Calculations on XeF2 on α-cristobalite SiO2(101) with 4.9 single silanols per nm² (coverage 0.61 per nm², reacted: split into XeOHF (with OH from the surface, unbound) and F (on Si), 1 Xe-F bond opened) with HSE06-D3//r²SCAN+rVV10 (remark: the same calculation in r2SCAN+rVV10 missed its lab check; other products may be lower) yield a reactive adsorption energy relative to the gas-phase molecule (negative = exothermic) of -0.81 eV.
With PBEsol + non-self-consistent spin-orbit coupling on rescaled r²SCAN geometries, we obtain for a free-standing (110) nanofilm (thickness 0.67 nm) of W in Im-3m (3 atomic planes, ordered array of 7 H adatoms per nm² on the upper surface, at 300 K, current flow in the [1-1-1] direction) (remark: not checked against measurements) a ballistic conductance normalised to width of 9.10 G₀/nm, a ballistic conductance per unit area of 1.05 ×10¹⁵ S/m², a (G_bal/A)/(G_bal/A)_bulk of 1.21, a ratio of electrical conductivity to that of the bulk for a common constant relaxation time of 0.834 and a ballistic conductance relative to the clean film along the same crystal direction of 0.770.
With r²SCAN + a Boltzmann size-effect model, we obtain for palladosilicide (Pd2Si) ((10-10) single crystal, in-plane transport perpendicular to [0001], fully diffuse surface scattering (p = 0)) (remark: not checked against measurements; its bulk resistivity comes from a calculation that missed its lab check; the phonons aren't converged) a resistivity at 295 K for a film thickness of 5 nm of 42.2 micro-ohm cm, a resistivity at 295 K for a film thickness of 10 nm of 33.9 micro-ohm cm and a resistivity at 295 K for a film thickness of 20 nm of 29.3 micro-ohm cm.
Calculations on 180° domain wall on (010) in ferroelectric orthorhombic Pca2_1 Hf0.5Zr0.5O2 with Ti substituted for Hf at the wall (opposite sign of tetragonal distortion in the two domains, no polar-layer offset, local Pbca structure, cations layered along [001], defect of charge 0 at fractional coordinates (0, 0, 0) of the paraelectric parent, wall area 53 Å² per defect, oxygen crosses the cation plane as the wall moves) with r²SCAN on r²SCAN+rVV10 geometries (remark: not checked against measurements) yield a barrier to the wall stepping through the defect in the more favorable direction of 0.684 eV, a barrier to the wall stepping through the defect in the less favorable direction of 0.688 eV, an overall DW propagation barrier across the defect site (easier direction) of 0.823 eV, a highest overall energy barrier for domain-wall motion past the defect in the harder direction of 0.824 eV and an activation energy for motion of an equal area of pristine domain wall of 0.774 eV.